Computed values

Compound & Space group & Case & Theory & ΔE$_{sub}$ [eV] \\
\hline
rhombohedral ordered CdSe$_{0.5}$Te$_{0.5}$ & R3m, no. 160 & I at the Te position (ITe), biaxial ε$_{∥}$ = -1.2% in (0001) ({111} in cubic indices), 1/7 substitution & DFT-PBE & 0.37 \\